DFT results

a-Co0.82P0.18 by r2SCAN (remark: a learned potential made the glass) -> dens. 8.23 g cm⁻³
melt-quenched amorphous Sn0.54In0.29Ge0.17O1.855 by r2SCAN+rVV10 (remark: a learned potential made the glass) -> mass density ρ_m 6.303 g cm⁻³, E 107.427 GPa, ⟨CN_cation⟩ 5.545, average distance between bonded atoms 2.054 Å, formation energy E_f -1.752 eV atom⁻¹
melt-quenched amorphous SiTaOxNy (Si:Ta = 77:23, O:N = 63:37) by a learned potential -> ρ_mass 3.934 g cm⁻³, total atom concentration 72.953 atoms/nm³, ⟨CN_cation⟩ 4.224
melt-quenched amorphous Ga0.07Ge0.28Te0.65 by a learned potential -> ρ_mass 5.326 g cm⁻³, total atom concentration 29.653 atoms/nm³, mean number of nearest neighbours per atom 2.829